- tetragonal Cu$_{2}$InGaTe$_{4}$ (I-4), +1.5% biaxial strain in the (110) plane: MACE-MPA-0 (machine-learned potential) E$_{strained}$ − E$_{unstrained}$ 3.552 meV per atom, average in-plane normal stress (+ tensile, − compressive) 1.257 GPa
- monoclinic BaSrBi$_{2}$S$_{5}$ (Cm), +2.4% shear strain between [100] and [010]: r2SCAN E$_{strained}$ − E$_{unstrained}$ 1.313 meV per atom, shear stress 0.594 GPa
- SnSiO4 (I-4), -3.6% uniaxial strain along [100], other dimensions held: LDA E$_{strained}$ − E$_{unstrained}$ 2.901 meV per atom, uniaxial stress σ (positive in tension) -1.608 GPa
- AlSiP (P3m1), -4.5% uniaxial strain along [0001]: PET-OMAD-S (machine-learned potential) E$_{strained}$ − E$_{unstrained}$ 18.38 meV per atom, uniaxial stress σ (positive in tension) -6.352 GPa
- montroydite (HgO), +1% biaxial strain in the (001) plane: rVV10 E$_{strained}$ − E$_{unstrained}$ 0.870 meV per atom, average in-plane normal stress (+ tensile, − compressive) 0.818 GPa
- 4H-SiC (P6$_{3}$mc), -1.5% biaxial strain in the (11-20) plane, other dimensions held: r2SCAN E$_{strained}$ − E$_{unstrained}$ 9.076 meV per atom, average in-plane normal stress (+ tensile, − compressive) -9.545 GPa
- YRh2Sn (I4/mmm), +4.5% shear strain between [110] and [001]: PET-OMAD-S (machine-learned potential) E$_{strained}$ − E$_{unstrained}$ 7.656 meV per atom, shear stress 3.082 GPa
- 1:2 ordered perovskite Ba$_{3}$CaTa$_{2}$O$_{9}$, +1.5% shear strain between [1-100] and [11-20]: r2SCAN+SOC E$_{strained}$ − E$_{unstrained}$ 0.862 meV per atom, shear stress 1.252 GPa